First-principles data

| formula | space group | case | theory | remark | result | expt. |
|---|---|---|---|---|---|---|
| MgLaNiSi2 | No. 119 | - | DFT (r2SCAN) | - | calculated band gap 0.0 eV | - |
| Zr3TiSe2Te6 | No. 10 | -1% equibiaxial strain in (001) | rVV10 | - | density of states within about 0.4 eV of the Fermi level 0.389 states/eV per atom; energy relative to the unstrained cell 1.275 meV/atom; mean in-plane stress, positive in tension -0.687 GPa | - |
| InAl2P3 | No. 156 | -0.5% equibiaxial strain in (0001) | GFN1-xTB (tight binding) | - | energy relative to the unstrained cell 0.501 meV/atom; mean in-plane stress, positive in tension -0.694 GPa | - |
| ZnInSn | No. 129 | - | hybrid DFT (HSE06) | doubtful: it relaxed to a cell whose proportions differ from the given one's by over 8% | calculated band gap 0.0 eV | - |
| AlN | No. 225 | -3% equibiaxial strain in (110) | hybrid DFT (HSE06) | - | calculated band gap 5.5 eV | unstrained AlN (wurtzite, P63mc): band gap 6.2 eV (298 K) |
| VNbO5 | No. 129 | - | rVV10 | - | volume 14 Å³ per atom | - |
| AgSbSe3 | No. 63 | - | hybrid DFT (HSE06) | - | volume 25 Å³ per atom | - |
| LaZnSi | P-6m2 | - | DFT (r2SCAN) | without LO-TO splitting | highest zone-center phonon 319 cm⁻¹ | - |
| SrPd2Ge2 | I4/mmm | - | DFT (r2SCAN) | - | density of states within about 0.2 eV of the Fermi level 0.521 states/eV per atom; Drude plasma energy (mean over directions) 5.434 eV; Drude plasma energy (in the basal plane) 5.358 eV; Drude plasma energy (along c) 5.584 eV; resistivity times mean free path, ρλ (mean over directions) 11.33 10⁻¹⁶ Ω m²; resistivity times mean free path, ρλ (in the basal plane) 10.87 10⁻¹⁶ Ω m² | - |
| InAlSe2 | No. 140 | - | DFT (PBEsol) | - | density of states within about 0.4 eV of the Fermi level 0.119 states/eV per atom; shear modulus (Hill average) 23.79 GPa; Young's modulus (Hill average) 58.12 GPa; elastic constant C11 64.35 GPa; elastic constant C12 23.18 GPa; elastic constant C13 11.93 GPa | - |
| Ti2CAs | No. 166 | - | DFT (PBEsol) | - | density of states within about 0.2 eV of the Fermi level 0.773 states/eV per atom; mean Fermi velocity 3.026 10⁵ m/s; shear modulus (Hill average) 46.17 GPa; Young's modulus (Hill average) 127.1 GPa; Drude plasma energy (mean over directions) 4.391 eV; Drude plasma energy (in the basal plane) 4.874 eV | - |
| Ag3Al | No. 44 | - | DFT (PBEsol) | - | volume 16 Å³ per atom | - |